| Compound | Symmetry | Functional | Result |
|---|---|---|---|
| orthorhombic Li3CrF6 | Pna2_1, No. 33 | r²SCAN+U and HSE06 | high-frequency dielectric constant 2.14; lattice contribution to the static dielectric constant 4.89; refractive index n 1.46; n_max − n_min 0.030; optical reflectivity at photon energies below Eg 0.035; electronic part of the polarisability (αel) 6.51 Å³ per formula unit |
| NbRhGe | F-43m | HSE | high-frequency dielectric constant 18.7; refractive index n 4.32; n_max − n_min 0.000; optical reflectivity at photon energies below Eg 0.389; electronic part of the polarisability (αel) 10.7 Å³ per formula unit |
| orthorhombic YVO2(SeO3)2 | Aem2, No. 39 | HSE | high-frequency dielectric constant 4.27; refractive index n 2.07; n_max − n_min 0.459; optical reflectivity at photon energies below Eg 0.121; electronic part of the polarisability (αel) 19.2 Å³ per formula unit |
| rhombohedral KSmSe2 | R-3m, No. 166 | r²SCAN and r²SCAN+rVV10 | high-frequency dielectric constant 5.11; lattice contribution to the static dielectric constant 6.91; refractive index n 2.26; n_max − n_min 0.325; optical reflectivity at photon energies below Eg 0.149; electronic part of the polarisability (αel) 16.4 Å³ per formula unit |